Computed values

| formula | space group | case | theory | calculated VBM–CBM gap [eV] | expt. |
|---|---|---|---|---|---|
| Ag5In intermetallic | No. 123 | - | OFR2 | 0.0 | - |
| Ga2Se3 | I41md | -1.2% biaxial strain in the (001) plane | evGW0@r²SCAN | 3.3 | unstrained Ga2Se3 (β, Cc): band gap = 1.98 eV (300 K, indirect, optical absorption) |
| MgSe | P42/mnm | +0.8% biaxial strain in the (100) plane | GW (G0W0@HSE06) | 4.5 | unstrained MgSe (zinc blende, F-43m): band gap = 4.05 eV (300 K) |
| ordered BeTe0.25S0.75 | No. 6 | - | HSE06+D3 | 2.5 | - |